Q: What does DFT (r2SCAN) give for one extra H2O molecule (intact or dissociated into two OH groups) in a-InGaZnO4 (cooling rate 270 K/ps) (remark: a learned potential made the glass; not checked against measurements, and a related check on crystals missed)?
A: The standard deviation over sites beside voids of the energy as two hydroxyls less that as the whole molecule is 0.37 eV.

Task: estimate the hybrid DFT (HSE06) result for one added water molecule (whole or as two hydroxyls) in amorphous In-Zn oxide (In:Zn = 1:2) (remark: a learned potential made the glass; not checked against measurements, and a related check on crystals missed).
Answer: standard deviation over sites beside voids of the energy as two hydroxyls less that as the whole molecule 0.41 eV

Task: estimate the hybrid DFT (HSE06) result for one added water molecule (whole or as two hydroxyls) in amorphous In-Zn oxide (In:Zn = 1:3) (remark: a learned potential made the glass; not checked against measurements, and a related check on crystals missed; the sites that gave a value needn't be typical).
Answer: standard deviation over sites beside voids of the energy as two hydroxyls less that as the whole molecule 0.24 eV

Task: estimate the DFT (r2SCAN) result for a single H2O inserted into amorphous In-Ga-Zn oxide (1:3:2 cation ratio) as an intact molecule or an OH pair (remark: a learned potential made the glass; not checked against measurements, and a related check on crystals missed).
Answer: standard deviation over sites beside voids of the energy as two hydroxyls less that as the whole molecule 0.41 eV

Task: estimate the DFT (r2SCAN) result for one added water molecule (whole or as two hydroxyls) in amorphous In-Zn oxide (In:Zn = 1:5) (remark: a learned potential made the glass; not checked against measurements, and a related check on crystals missed).
Answer: standard deviation over sites beside voids of the energy as two hydroxyls less that as the whole molecule 0.11 eV

Task: estimate the DD-PBE0 result for a single H2O inserted into amorphous In-Ga-Zn oxide (1:2:1 cation ratio) as an intact molecule or an OH pair (remark: a learned potential made the glass; not checked against measurements, and a related check on crystals missed).
Answer: standard deviation over sites beside voids of the energy as two hydroxyls less that as the whole molecule 0.25 eV

Task: estimate the DFT (r2SCAN) result for a single H2O inserted into amorphous In-Ga-Zn oxide (4:2:3 cation ratio) as an intact molecule or an OH pair (remark: a learned potential made the glass; not checked against measurements, and a related check on crystals missed).
Answer: standard deviation over sites beside voids of the energy as two hydroxyls less that as the whole molecule 0.26 eV